Compound & Case & Theory & Remark & Result \\
\hline
Mo(110)-(2×1)-O (θ = 1/2, 3-fold hollow sites) & surface Mo atom (bonded to O and 10 Mo, and to F and N of the adsorbate; 1.1 Å below the adsorbate-free surface's top heavy atom) beside reacted NF3 (split into N (on Mo) and 3 × F (on Mo)), surface coverage 0.89 nm⁻² & PBEsol ΔSCF on r2SCAN+rVV10 geometries & its lab check passed, but had no case like this; other products may be lower & Mo 3d5/2 BE (vs. EF, one-point calibration to experiment) 228.27 eV; Mo 3d5/2 CLS relative to the substrate component 0.37 eV \\
(100) surface of Si₀.₅Ge₀.₅ with each dimer capped by OH at silicon and H at germanium, the groups alternating sides along the row & Mo atom (in ClMoO2; bonded to 2 O and Cl, and to O of the surface) of the adsorbed product of the step O-H* + MoO2Cl2 → O-MoO2Cl* + HCl, surface coverage 0.82 nm⁻² & HSE06 ΔSCF on r2SCAN+rVV10 geometries & its lab check passed, but had no case like this; one random arrangement of the alloy; its calibration, in a metal, may not carry over; the product may have lower forms; less sure, as electrons probably drifted into a level that the hole pulls down; functionals disagree widely; less sure for a transition metal in a compound & Mo 3d5/2 XPS binding energy referred to the vacuum level of the surface before adsorption and calibrated to a single measured peak 236.97 eV \\
monoclinic HfO2(010) between Mo(110) electrodes with 5.6 more O per nm² & Mo atom (bonded to 13 Mo at 2.55 to 3.23 Å; 2.2 Å into the electrode from the electrode's outer plane) in a stack & r2SCAN ΔSCF & atoms' shifts narrowly missed their lab check; one small model of the interface & Mo 3d5/2 BE (vs. EF, calibrated to one measured line) 228.08 eV; Mo 3d BE shift vs. the electrode-interior average -0.06 eV \\